Calculated properties

We ran HSE06 on a Sc substitutional on Si next to a B substitutional on C in 4H-SiC (P63mc, #186) (4H polytype, charge -1, spin 1/2, on the hexagonal site of C and the quasi-cubic site of Si, about Cs symmetry, nucleus: Si with 3 C at 1.88 to 1.89 Å and 1 B at 1.91 Å, 1.91 Å from the atom with the most spin) (remark: the isotropic part lacks core polarization) and found that its weakest principal silicon-29 hyperfine coupling is 25.3 MHz, its middle principal silicon-29 HFC value by magnitude is 30.8 MHz and its ²⁹Si HF tensor principal value Aii (largest in magnitude) is 34.0 MHz.